Formula	Space group	Theory	Energy of mixing ΔE_mix (reference states: Cu2CdGeTe4 and Ag2CdGeTe4, both in space group I-42m) [meV per atom]
CuAgCdGeTe4	C2	r2SCAN	-0.330